{"compound": "Ag3CsO2", "space_group": "P-3m1", "system": "(0001) in-plane biaxial strain of +1.6%, no out-of-plane cell relaxation", "method": "PBEsol", "energy relative to the unstrained cell [meV/atom]": 1.647, "mean in-plane stress, positive in tension [GPa]": 0.814}
{"compound": "MnCs2O2", "space_group": "Ibam", "method": "PBE+U", "net magnetic moment [μB per atom]": 0.0}